Relaxed structures from a DFT study of TiBr4 adsorbed on Al-terminated γ-TiAl(110) precovered with 8.8 H per nm²

They can include metastable forms and reference structures, such as a clean host or a free molecule. Learned potentials proposed many of the starting structures, and made any amorphous part.

A slab (Al48Br4H12Ti37, net moment 0.7 μB), relaxed in rev-vdW-DF2 with the first 48 atoms held:
101
Lattice="12.1905 0 0 -4.0635 11.2331 0 0 0 25" pbc="T T F"
Al 0 1.404 6
Al 4.064 1.404 6
Al 8.127 1.404 6
Al 0 4.212 6
Al 4.064 4.212 6
Al 8.127 4.212 6
Al 0 7.021 6
Al 4.064 7.021 6
Al 8.127 7.021 6
Al 0 9.829 6
Al 4.064 9.829 6
Al 8.127 9.829 6
Ti 2.032 0 7.404
Ti 6.095 0 7.404
Ti 10.159 0 7.404
Ti 2.032 2.808 7.404
Ti 6.095 2.808 7.404
Ti 10.159 2.808 7.404
Ti -2.032 5.617 7.404
Ti 2.032 5.617 7.404
Ti 6.095 5.617 7.404
Ti -2.032 8.425 7.404
Ti 2.032 8.425 7.404
Ti 6.095 8.425 7.404
Al 0 1.404 8.808
Al 4.064 1.404 8.808
Al 8.127 1.404 8.808
Al 0 4.212 8.808
Al 4.064 4.212 8.808
Al 8.127 4.212 8.808
Al 0 7.021 8.808
Al 4.064 7.021 8.808
Al 8.127 7.021 8.808
Al 0 9.829 8.808
Al 4.064 9.829 8.808
Al 8.127 9.829 8.808
Ti 2.032 0 10.212
Ti 6.095 0 10.212
Ti 10.159 0 10.212
Ti 2.032 2.808 10.212
Ti 6.095 2.808 10.212
Ti 10.159 2.808 10.212
Ti -2.032 5.617 10.212
Ti 2.032 5.617 10.212
Ti 6.095 5.617 10.212
Ti -2.032 8.425 10.212
Ti 2.032 8.425 10.212
Ti 6.095 8.425 10.212
Al 0.043 1.438 11.613
Al 4.024 1.421 11.616
Al 8.125 1.395 11.644
Al 0.02 4.22 11.638
Al 4.054 4.214 11.629
Al 8.118 4.176 11.618
Al -0.016 7.024 11.604
Al 4.093 7.046 11.602
Al 8.117 6.99 11.591
Al -0.02 9.807 11.59
Al 8.133 9.828 11.575
Al 4.079 9.854 11.627
Ti 2.069 5.675 13.021
Ti 2.051 8.447 13.035
Ti -2.03 11.201 13.015
Ti 5.975 0.001 13.075
Ti 10.294 0.033 13.071
Ti 5.996 2.786 13.076
Ti 10.238 2.804 13.067
Ti 6.129 5.603 13.089
Ti 10.076 5.59 13.082
Ti -2.154 8.377 13.054
Ti 6.205 8.431 13.062
Ti 2.05 2.877 13.271
Al -0.018 7.045 14.25
Al 8.127 1.374 14.293
Al 8.119 4.1 14.318
H 2.162 7.044 14.346
Al 4.102 7.108 14.284
Al -0.073 9.743 14.283
H -2.146 9.811 14.323
H 1.814 9.823 14.35
Al 8.149 9.822 14.316
Al 4.09 9.893 14.295
H 5.762 1.401 14.387
H 10.475 1.432 14.384
H 6.031 4.191 14.397
H 10.247 4.195 14.394
Al -0.012 4.318 14.438
H -2.214 6.989 14.369
H 6.298 7.018 14.353
H 6.217 9.844 14.352
Al 3.932 1.342 14.49
Al 0.126 1.379 14.472
H 2.084 4.316 14.477
Al 4.099 4.307 14.472
Al 8.132 6.967 14.747
Ti 2.031 2.807 16.125
H 8.111 7.014 16.349
Br 0.234 4.559 16.914
Br 3.827 4.563 16.933
Br 0.245 1.095 16.966
Br 3.819 1.099 16.979

A slab (Al48Br4H12Ti37, net moment 0.5 μB), relaxed in rev-vdW-DF2 with the first 48 atoms held:
101
Lattice="12.1905 0 0 -4.0635 11.2331 0 0 0 25" pbc="T T F"
Al 0 1.404 6
Al 4.064 1.404 6
Al 8.127 1.404 6
Al 0 4.212 6
Al 4.064 4.212 6
Al 8.127 4.212 6
Al 0 7.021 6
Al 4.064 7.021 6
Al 8.127 7.021 6
Al 0 9.829 6
Al 4.064 9.829 6
Al 8.127 9.829 6
Ti 2.032 0 7.404
Ti 6.095 0 7.404
Ti 10.159 0 7.404
Ti 2.032 2.808 7.404
Ti 6.095 2.808 7.404
Ti 10.159 2.808 7.404
Ti -2.032 5.617 7.404
Ti 2.032 5.617 7.404
Ti 6.095 5.617 7.404
Ti -2.032 8.425 7.404
Ti 2.032 8.425 7.404
Ti 6.095 8.425 7.404
Al 0 1.404 8.808
Al 4.064 1.404 8.808
Al 8.127 1.404 8.808
Al 0 4.212 8.808
Al 4.064 4.212 8.808
Al 8.127 4.212 8.808
Al 0 7.021 8.808
Al 4.064 7.021 8.808
Al 8.127 7.021 8.808
Al 0 9.829 8.808
Al 4.064 9.829 8.808
Al 8.127 9.829 8.808
Ti 2.032 0 10.212
Ti 6.095 0 10.212
Ti 10.159 0 10.212
Ti 2.032 2.808 10.212
Ti 6.095 2.808 10.212
Ti 10.159 2.808 10.212
Ti -2.032 5.617 10.212
Ti 2.032 5.617 10.212
Ti 6.095 5.617 10.212
Ti -2.032 8.425 10.212
Ti 2.032 8.425 10.212
Ti 6.095 8.425 10.212
Al -0.03 1.358 11.613
Al 4.08 1.434 11.588
Al 8.134 1.405 11.561
Al -0.033 4.2 11.591
Al 4.077 4.194 11.603
Al 8.153 4.275 11.589
Al 0.028 7.027 11.631
Al 4.028 7.01 11.638
Al 8.135 7.064 11.634
Al 0.047 9.825 11.625
Al 4.013 9.798 11.619
Al 8.127 9.828 11.655
Ti 1.938 2.759 12.944
Ti 6.1 0.086 13.021
Ti 10.075 2.812 13.046
Ti 6.278 2.881 12.956
Ti 2 5.525 13.031
Ti 2.16 0.008 13.102
Ti 6.109 5.645 13.091
Ti -2.016 5.659 13.088
Ti 5.976 8.424 13.086
Ti -1.898 8.456 13.095
Ti 5.948 11.189 13.075
Ti 2.02 8.392 13.249
Al -0.033 1.319 14.289
Al 8.099 1.446 14.306
H 10.011 1.399 14.337
H 2.261 1.46 14.342
Al 4.138 1.487 14.313
H 6.135 1.506 14.303
Al -0.014 4.117 14.289
H 2.073 4.116 14.319
Al 4.069 4.181 14.284
H 10.018 4.228 14.346
Al 8.135 7.13 14.298
Al 8.122 9.838 14.297
H 6.231 4.217 14.358
H -1.733 7.047 14.407
H 5.792 7.033 14.406
H -1.64 9.84 14.41
H 5.723 9.805 14.399
Al 0.116 6.909 14.499
Al 3.942 6.915 14.491
Al 0.179 9.911 14.523
Al 3.892 9.892 14.5
Al 8.132 4.301 14.705
H 4.144 2.844 15.485
Ti 2.033 8.366 16.145
H 8.134 4.193 16.306
Br 0.258 6.641 16.988
Br 3.829 6.675 16.986
Br 0.256 10.099 17.005
Br 3.793 10.133 16.983

A slab (Al48Br4H12Ti37, net moment 0.7 μB), relaxed in rev-vdW-DF2 with the first 48 atoms held:
101
Lattice="12.1905 0 0 -4.0635 11.2331 0 0 0 25" pbc="T T F"
Al 0 1.404 6
Al 4.064 1.404 6
Al 8.127 1.404 6
Al 0 4.212 6
Al 4.064 4.212 6
Al 8.127 4.212 6
Al 0 7.021 6
Al 4.064 7.021 6
Al 8.127 7.021 6
Al 0 9.829 6
Al 4.064 9.829 6
Al 8.127 9.829 6
Ti 2.032 0 7.404
Ti 6.095 0 7.404
Ti 10.159 0 7.404
Ti 2.032 2.808 7.404
Ti 6.095 2.808 7.404
Ti 10.159 2.808 7.404
Ti -2.032 5.617 7.404
Ti 2.032 5.617 7.404
Ti 6.095 5.617 7.404
Ti -2.032 8.425 7.404
Ti 2.032 8.425 7.404
Ti 6.095 8.425 7.404
Al 0 1.404 8.808
Al 4.064 1.404 8.808
Al 8.127 1.404 8.808
Al 0 4.212 8.808
Al 4.064 4.212 8.808
Al 8.127 4.212 8.808
Al 0 7.021 8.808
Al 4.064 7.021 8.808
Al 8.127 7.021 8.808
Al 0 9.829 8.808
Al 4.064 9.829 8.808
Al 8.127 9.829 8.808
Ti 2.032 0 10.212
Ti 6.095 0 10.212
Ti 10.159 0 10.212
Ti 2.032 2.808 10.212
Ti 6.095 2.808 10.212
Ti 10.159 2.808 10.212
Ti -2.032 5.617 10.212
Ti 2.032 5.617 10.212
Ti 6.095 5.617 10.212
Ti -2.032 8.425 10.212
Ti 2.032 8.425 10.212
Ti 6.095 8.425 10.212
Al 0.053 1.391 11.623
Al 4.015 1.379 11.619
Al 0.027 4.222 11.596
Al 4.057 4.218 11.58
Al 8.105 4.177 11.638
Al 0.002 7.007 11.586
Al 8.113 6.979 11.592
Al 4.073 7.068 11.591
Al -0.033 9.832 11.625
Al 8.153 9.836 11.618
Al 4.07 9.86 11.632
Al 8.122 1.41 11.65
Ti 2.083 2.856 13.043
Ti 10.159 5.57 13.041
Ti 2.148 5.658 13.024
Ti -2.063 8.351 13.011
Ti 6.001 0.017 13.071
Ti 10.264 0.019 13.076
Ti 5.897 2.795 13.113
Ti 10.289 2.786 13.08
Ti 5.988 5.599 13.057
Ti 6.18 8.44 13.063
Ti 1.995 8.466 13.056
Ti -2.05 11.16 13.272
Al 8.113 1.422 14.295
Al 8.102 4.124 14.293
Al 0.07 4.277 14.293
H 2.167 4.261 14.322
Al 8.088 6.899 14.284
H -2.192 6.987 14.34
Al 0.004 6.97 14.257
H 1.967 7.048 14.328
H 5.939 7.025 14.334
Al 4.044 7.143 14.306
Al 4.065 9.901 14.299
H 5.739 1.376 14.403
H 10.528 1.394 14.396
H 5.834 4.225 14.371
H 10.341 4.193 14.359
Al -0.018 9.735 14.439
H 1.851 9.849 14.383
H 6.219 9.842 14.381
Al 3.911 1.424 14.524
Al 0.168 1.468 14.513
H -2.098 9.709 14.473
Al 8.106 9.734 14.473
Al 4.015 4.302 14.716
Ti -2.03 11.123 16.139
H 3.982 4.459 16.308
Br -0.319 9.249 16.884
Br 8.302 9.43 16.935
Br 3.876 1.442 17.032
Br 0.307 1.663 17.001

A slab (Al48Br4H12Ti37, net moment 0.2 μB), relaxed in rev-vdW-DF2 with the first 48 atoms held:
101
Lattice="12.1905 0 0 -4.0635 11.2331 0 0 0 25" pbc="T T F"
Al 0 1.404 6
Al 4.064 1.404 6
Al 8.127 1.404 6
Al 0 4.212 6
Al 4.064 4.212 6
Al 8.127 4.212 6
Al 0 7.021 6
Al 4.064 7.021 6
Al 8.127 7.021 6
Al 0 9.829 6
Al 4.064 9.829 6
Al 8.127 9.829 6
Ti 2.032 0 7.404
Ti 6.095 0 7.404
Ti 10.159 0 7.404
Ti 2.032 2.808 7.404
Ti 6.095 2.808 7.404
Ti 10.159 2.808 7.404
Ti -2.032 5.617 7.404
Ti 2.032 5.617 7.404
Ti 6.095 5.617 7.404
Ti -2.032 8.425 7.404
Ti 2.032 8.425 7.404
Ti 6.095 8.425 7.404
Al 0 1.404 8.808
Al 4.064 1.404 8.808
Al 8.127 1.404 8.808
Al 0 4.212 8.808
Al 4.064 4.212 8.808
Al 8.127 4.212 8.808
Al 0 7.021 8.808
Al 4.064 7.021 8.808
Al 8.127 7.021 8.808
Al 0 9.829 8.808
Al 4.064 9.829 8.808
Al 8.127 9.829 8.808
Ti 2.032 0 10.212
Ti 6.095 0 10.212
Ti 10.159 0 10.212
Ti 2.032 2.808 10.212
Ti 6.095 2.808 10.212
Ti 10.159 2.808 10.212
Ti -2.032 5.617 10.212
Ti 2.032 5.617 10.212
Ti 6.095 5.617 10.212
Ti -2.032 8.425 10.212
Ti 2.032 8.425 10.212
Ti 6.095 8.425 10.212
Al -0.011 1.414 11.607
Al 4.063 1.417 11.597
Al 8.134 1.383 11.585
Al -0.024 4.206 11.604
Al 4.082 4.212 11.604
Al 8.132 4.222 11.598
Al -0.007 7.032 11.629
Al 4.063 7.037 11.641
Al 8.133 7.022 11.599
Al -0.008 9.814 11.631
Al 4.062 9.803 11.642
Al 8.136 9.84 11.609
Ti 6.064 0.008 13.019
Ti 2.039 2.825 13.04
Ti 2.018 5.6 13.011
Ti 2.016 0.019 13.07
Ti 6.212 2.812 13.052
Ti 10.072 2.802 13.064
Ti 6.152 5.616 13.08
Ti 10.113 5.609 13.087
Ti -2.088 8.438 13.073
Ti 6.19 8.435 13.077
Ti 6.158 11.213 13.086
Ti 1.969 8.415 13.218
Al 8.104 1.346 14.275
Al -0.035 1.45 14.313
H 1.858 1.422 14.349
H 6.013 1.396 14.339
Al 4.064 1.46 14.278
Al -0.029 4.181 14.275
H 1.918 4.231 14.341
Al 4.075 4.197 14.262
Al 8.139 7.019 14.344
H 9.988 1.389 14.366
H 6.228 4.208 14.364
H 9.943 4.202 14.358
H -1.917 7.035 14.382
Al 0.023 6.963 14.444
Al 4.038 6.987 14.412
H 6.142 7.032 14.391
H -2.026 9.844 14.397
Al 4.027 9.826 14.392
H 6.243 9.819 14.411
Al 0.024 9.886 14.448
Al 8.108 4.211 14.733
Al 8.147 9.847 14.731
Ti 2.017 8.429 16.024
H 8.119 4.157 16.335
H 8.195 9.855 16.334
Br 0.263 6.692 16.922
Br 3.811 6.729 16.898
Br 0.231 10.131 16.927
Br 3.788 10.164 16.876

A slab (Al48H12Ti36), relaxed in rev-vdW-DF2 with the first 48 atoms held:
96
Lattice="12.1905 0 0 -4.0635 11.2331 0 0 0 25" pbc="T T F"
Al 0 1.404 6
Al 4.064 1.404 6
Al 8.127 1.404 6
Al 0 4.212 6
Al 4.064 4.212 6
Al 8.127 4.212 6
Al 0 7.021 6
Al 4.064 7.021 6
Al 8.127 7.021 6
Al 0 9.829 6
Al 4.064 9.829 6
Al 8.127 9.829 6
Ti 2.032 0 7.404
Ti 6.095 0 7.404
Ti 10.159 0 7.404
Ti 2.032 2.808 7.404
Ti 6.095 2.808 7.404
Ti 10.159 2.808 7.404
Ti -2.032 5.617 7.404
Ti 2.032 5.617 7.404
Ti 6.095 5.617 7.404
Ti -2.032 8.425 7.404
Ti 2.032 8.425 7.404
Ti 6.095 8.425 7.404
Al 0 1.404 8.808
Al 4.064 1.404 8.808
Al 8.127 1.404 8.808
Al 0 4.212 8.808
Al 4.064 4.212 8.808
Al 8.127 4.212 8.808
Al 0 7.021 8.808
Al 4.064 7.021 8.808
Al 8.127 7.021 8.808
Al 0 9.829 8.808
Al 4.064 9.829 8.808
Al 8.127 9.829 8.808
Ti 2.032 0 10.212
Ti 6.095 0 10.212
Ti 10.159 0 10.212
Ti 2.032 2.808 10.212
Ti 6.095 2.808 10.212
Ti 10.159 2.808 10.212
Ti -2.032 5.617 10.212
Ti 2.032 5.617 10.212
Ti 6.095 5.617 10.212
Ti -2.032 8.425 10.212
Ti 2.032 8.425 10.212
Ti 6.095 8.425 10.212
Al 0.034 1.419 11.602
Al 4.033 1.405 11.601
Al 8.124 1.39 11.636
Al -0.002 4.234 11.61
Al 4.077 4.234 11.607
Al 8.118 4.173 11.609
Al -0.023 7.02 11.624
Al 4.095 7.035 11.622
Al 8.118 7.005 11.584
Al -0.021 9.809 11.607
Al 4.077 9.837 11.63
Al 8.134 9.836 11.588
Ti 2.041 2.885 13.045
Ti 2.037 5.67 13.046
Ti -2.025 11.199 13.046
Ti 10.253 0.013 13.058
Ti 6.003 2.78 13.072
Ti 10.213 2.798 13.055
Ti 6.175 5.611 13.089
Ti 10.027 5.599 13.071
Ti -2.154 8.38 13.069
Ti 2.032 8.437 13.052
Ti 6.219 8.424 13.085
Ti 1.948 11.216 13.062
Al 8.131 1.362 14.288
H 10.528 1.414 14.34
Al 8.149 4.09 14.326
H 10.312 4.205 14.348
Al 0.026 4.28 14.318
H 2.22 4.278 14.331
Al 4.094 4.276 14.335
Al -0.029 7.016 14.299
H 2.196 7.051 14.347
Al 4.115 7.069 14.316
H -2.136 9.794 14.331
Al -0.064 9.762 14.326
Al 4.091 9.859 14.299
Al 0.174 1.438 14.365
Al 3.892 1.407 14.376
H 5.727 1.377 14.355
H 6.268 4.185 14.357
H -2.18 6.992 14.373
H 6.355 7.014 14.368
H 1.837 9.82 14.358
H 6.225 9.841 14.358
Al 8.153 9.857 14.354
Al 8.156 6.986 14.766
H 8.139 6.989 16.371
